First-principles data

- RhCo3Sb12 in R-3, No. 148, neutral antisite Co on the Sb sublattice (next to 2 Co), simulation box of 32 atoms: r2SCAN cell spin magnetic moment 2 μB, maximum spin magnetic moment on a single atom 2.082 μB
- Ag4CdGe2S7 in Cc, No. 9, Pd-on-Ag substitution (site 4 of 4), substitution level 1/8: PBEsol (remark: doubtful) cell spin magnetic moment 0.107 μB, maximum spin magnetic moment on a single atom 0.038 μB
- Ra2ZrSnO6 in Fm-3m, No. 225, Rb-on-Ra substitution, substitution level 1/8: LDA (remark: doubtful) cell spin magnetic moment 0.994 μB
- zirconium disulphide (ZrS2), vanadium-on-Zr substitution in a sheet, 6.25% V doping: PBEsol cell spin magnetic moment 1 μB, maximum spin magnetic moment on a single atom 0.859 μB
- Ni2SiO4 in Fd-3m, Fe substituting for Ni, 1 in 8: r2SCAN cell spin magnetic moment 18 μB, maximum spin magnetic moment on a single atom 3.536 μB
- Ag2FeGeSe4 in Pm, No. 6, Al-on-Ge substitution, substitution level 1/4: r2SCAN (remark: doubtful) cell spin magnetic moment 0.060 μB, maximum spin magnetic moment on a single atom 3.487 μB
- ecandrewsite (zinc metatitanate), Na-on-Ti substitution, substitution level 1/8: optB86b-vdW cell spin magnetic moment 3 μB, maximum spin magnetic moment on a single atom 0.370 μB
- Ba2AlTaO6 in Fm-3m, W substituting for Ta, 1 in 4: mBJ cell spin magnetic moment 1 μB, maximum spin magnetic moment on a single atom 0.862 μB
- RbCaH2F in P4/mmm, No. 123, Ba-on-Rb substitution, substitution level 1/6: HSE06 (remark: doubtful) cell spin magnetic moment 0.000 μB, maximum spin magnetic moment on a single atom 0.000 μB
- Ag2ZnSiS4 in Pc, No. 7, Bi-on-S substitution (site 4 of 4), substitution level 1/16: r²SCAN+rVV10 cell spin magnetic moment 1 μB, maximum spin magnetic moment on a single atom 0.237 μB
- NaCl-type rubidium bromide, S-on-Br substitution, substitution level 1/16: HSE06 cell spin magnetic moment 1 μB, maximum spin magnetic moment on a single atom 0.509 μB
- strontium oxyorthosilicate (Sr3SiO5) in P4/ncc, No. 130, Rb-on-Sr substitution (6-fold site), substitution level 1/12: DD-RSH-CAM (remark: doubtful) cell spin magnetic moment 1 μB
- alpha-vanadia in Pmmn, No. 59, Fe-on-vanadium substitution, substitution level 1/8: r2SCAN cell spin magnetic moment 3 μB, maximum spin magnetic moment on a single atom 1.939 μB
- CsRb3Cd2Sn2 in Pm, No. 6, neutral vacancy on the Sn sublattice (8-fold site), simulation box of 32 atoms: r2SCAN (remark: doubtful: the moment doesn't fit the electron count, so bands are partly filled on this k-mesh) cell spin magnetic moment 0.724 μB, maximum spin magnetic moment on a single atom 0.039 μB
- zinc titanium nitride (ZnTiN2) in I-42d, No. 122, neutral F interstitial, simulation box of 40 atoms: HSE06 (remark: doubtful) cell spin magnetic moment 1 μB
- K4Ag2SbBi in Amm2, No. 38, neutral vacancy on the Bi sublattice, simulation box of 32 atoms: AM05 (remark: doubtful: the moment doesn't fit the electron count, so bands are partly filled on this k-mesh) cell spin magnetic moment 0.749 μB, maximum spin magnetic moment on a single atom 0.017 μB